Simulation summary

Crystal  Symmetry  Method  Result
ordered Hg0.25Cd0.75Te  P-43m  r2SCAN+rVV10  V_zz(Hg) 0.00 ×10²¹ V/m²; V_zz(Cd) -0.186 ×10²¹ V/m²; EFG asymmetry parameter η at the Cd site 0.00; V_zz(Te) 7.66 ×10²¹ V/m²; EFG asymmetry parameter η at the Te site 0.00
Fe4MnW  F-43m  r2SCAN  V_zz(W) 0.00 ×10²¹ V/m²; V_zz(Mn) 0.00 ×10²¹ V/m²; V_zz(Fe) -6.58 ×10²¹ V/m²; EFG asymmetry parameter η at the Fe site 0.00
ScY3  Pmmn  r2SCAN  V_zz(Sc) 0.03 ×10²¹ V/m²
CoYbFrSe3  Cmcm  r2SCAN+rVV10  V_zz(Fr) 17.6 ×10²¹ V/m²; EFG asymmetry parameter η at the Fr site 0.67; V_zz(Co) -2.38 ×10²¹ V/m²; EFG asymmetry parameter η at the Co site 0.62; modulus of the cobalt nuclear quadrupole coupling e²Qq/h 24.2 MHz; max. NQR freq. (Co) 4.97 MHz
ZnCu2La  Pnma  r2SCAN  V_zz(La) 10.0 ×10²¹ V/m²; EFG asymmetry parameter η at the La site 0.80; modulus of the lanthanum nuclear quadrupole coupling e²Qq/h 50.0 MHz; max. NQR freq. (La) 9.99 MHz; V_zz(Zn) -3.27 ×10²¹ V/m²; EFG asymmetry parameter η at the Zn site 0.51
Cu2ZnGeTe3S  Cm  r2SCAN+rVV10  V_zz(S) 10.9 ×10²¹ V/m²; EFG asymmetry parameter η at the S site 0.33; modulus of the sulfur nuclear quadrupole coupling e²Qq/h 18.4 MHz; max. NQR freq. (S) 9.35 MHz
Zn2Au2Ti  Cmcm  r2SCAN  V_zz(Ti) 1.00 ×10²¹ V/m²; EFG asymmetry parameter η at the Ti site 0.47; modulus of the titanium nuclear quadrupole coupling e²Qq/h 5.98 MHz; max. NQR freq. (Ti) 1.25 MHz
ordered Hf0.25Ti0.75  P6_3/mmc  r2SCAN  V_zz(Hf) 11.3 ×10²¹ V/m²; EFG asymmetry parameter η at the Hf site 0.00; modulus of the hafnium nuclear quadrupole coupling e²Qq/h 922 MHz; max. NQR freq. (Hf) 198 MHz; V_zz(Ti) 1.92 ×10²¹ V/m²; EFG asymmetry parameter η at the Ti site 0.23
MgAgSn2  P4/mmm  r2SCAN  V_zz(Mg) -0.13 ×10²¹ V/m²; EFG asymmetry parameter η at the Mg site 0.00; modulus of the magnesium nuclear quadrupole coupling e²Qq/h 0.623 MHz; max. NQR freq. (Mg) 0.187 MHz; V_zz(Ag) -0.86 ×10²¹ V/m²; EFG asymmetry parameter η at the Ag site 0.00
SnRhLu  P-62m  r2SCAN  V_zz(Lu) 8.07 ×10²¹ V/m²; EFG asymmetry parameter η at the Lu site 0.21; modulus of the lutetium nuclear quadrupole coupling e²Qq/h 681 MHz; max. NQR freq. (Lu) 145 MHz; V_zz(Sn) 9.83 ×10²¹ V/m²; EFG asymmetry parameter η at the Sn site 0.97
Sn2Sc5Ge2  Cmce  r2SCAN  V_zz(Sn) 15.2 ×10²¹ V/m²; EFG asymmetry parameter η at the Sn site 0.49; V_zz(Ge) 6.15 ×10²¹ V/m²; EFG asymmetry parameter η at the Ge site 0.24; modulus of the germanium nuclear quadrupole coupling e²Qq/h 29.2 MHz; max. NQR freq. (Ge) 4.84 MHz
Cu2YLaGe2  P-3m1  r2SCAN  V_zz(La) -3.31 ×10²¹ V/m²; EFG asymmetry parameter η at the La site 0.00; modulus of the lanthanum nuclear quadrupole coupling e²Qq/h 16.5 MHz; max. NQR freq. (La) 3.53 MHz; V_zz(Y) -0.66 ×10²¹ V/m²; EFG asymmetry parameter η at the Y site 0.00
CuMgZn2S4  I-42m  r2SCAN  V_zz(Cu) 1.24 ×10²¹ V/m²; EFG asymmetry parameter η at the Cu site 0.00; modulus of the copper nuclear quadrupole coupling e²Qq/h 6.58 MHz; max. NQR freq. (Cu) 3.29 MHz; V_zz(Mg) -0.18 ×10²¹ V/m²; EFG asymmetry parameter η at the Mg site 0.00
Al3CuGd3Ge2  P-62m  r2SCAN  V_zz(Gd) 5.42 ×10²¹ V/m²; EFG asymmetry parameter η at the Gd site 0.23; modulus of the gadolinium nuclear quadrupole coupling e²Qq/h 166 MHz; max. NQR freq. (Gd) 83.9 MHz; V_zz(Cu) -1.29 ×10²¹ V/m²; EFG asymmetry parameter η at the Cu site 0.10
KRbGeSe2S  C2/m  r2SCAN+rVV10  V_zz(S) 16.4 ×10²¹ V/m²; EFG asymmetry parameter η at the S site 0.13; modulus of the sulfur nuclear quadrupole coupling e²Qq/h 27.5 MHz; max. NQR freq. (S) 13.8 MHz
NpMgNaBr6  P-31c  r2SCAN+U  V_zz(Na) -0.029 ×10²¹ V/m²; EFG asymmetry parameter η at the Na site 0.00; modulus of the sodium nuclear quadrupole coupling e²Qq/h 0.072 MHz; max. NQR freq. (Na) 0.036 MHz; V_zz(Mg) -0.02 ×10²¹ V/m²; EFG asymmetry parameter η at the Mg site 0.00